* intermetallic Ba<sub>3</sub>Pd<sub>2</sub>Ga<sub>2</sub> (100) in Immm, 10.9 Å slab: PBEsol density of states within about 0.2 eV of the Fermi level 0.709 states/eV per atom
* indium gallium zinc oxide (InGaZnO<sub>4</sub>) in R3m, mercury incorporated on the indium sublattice, 1 out of 4: r²SCAN net spin moment of the cell 1 μB, largest spin moment on one atom 0.179 μB
* lanthanum aluminum oxide (LaAl<sub>3</sub>O<sub>6</sub>) in C2/c, strontium incorporated on the lanthanum sublattice, 1 out of 4: HSE06 substitution energy 4.40 eV
* intermetallic MgZrAl in P-62m: HSEsol density of states within about 0.4 eV of the Fermi level 0.435 states/eV per atom
* Nb2Te3 in P21/m, (010) surface, 7.2 Å film: PBEsol work function 4.81 eV
* Ti2Rh3 in I4/mmm, (001) surface, 14.9 Å film: LDA (remark: doubtful: it includes the strain energy of another functional's geometry) surface energy 1.99 J/m²
* Ba<sub>3</sub>Se<sub>2</sub>Po (11-20) in P-3m1, 9.5 Å slab: HSE06 ionization potential 4.28 eV
* TaPdZn2 in P4/mmm, neutral Zn-on-Ta antisite, 32-atom cell, from the pure elements: r²SCAN defect formation energy 0.43 eV
* intermetallic Ni<sub>2</sub>CuAl<sub>4</sub> in R3m, neutral copper antisite on the nickel site (next to 3 Al, 3 Cu and 6 Ni), supercell of 28 atoms: HSE06 density of states within about 0.4 eV of the Fermi level 0.306 states/eV per atom
* BaRhF6 in R-3m, Cl substituting for F, 1 in 18: LDA (remark: doubtful: the smearing may have much effect on the result) spin polarisation near the Fermi level -33.12 %, net spin moment of the cell 2.489 μB, largest spin moment on one atom 0.593 μB
* L12 NbRu<sub>3</sub>, tantalum incorporated on the niobium sublattice, 1 out of 8: PET-MAD-S 1.6 (machine-learned potential) substitution energy -0.25 eV
* CaMnIrGe2 in I-4m2, (100) surface, 6.0 Å film: HISS (remark: doubtful: it includes the strain energy of another functional's geometry) surface energy 1.26 J/m²
* intermetallic LiSrBi in Pnma, neutral bismuth antisite on the strontium site, supercell of 24 atoms: r²SCAN calculated gap between filled and empty levels 0.000 eV
* intermetallic Sr<sub>3</sub>Ca<sub>5</sub> in Cmmm: PBEsol density of states within about 0.4 eV of the Fermi level 1.269 states/eV per atom
* cobalt vanadium oxide (CoVO<sub>4</sub>) in C2/m, (001) surface plane, 11.8 Å slab: r2SCAN+rVV10 electron affinity 5.62 eV
* BaSrMgPd in R3m, (11-20) surface, 11.4 Å film: PBEsol work function 2.78 eV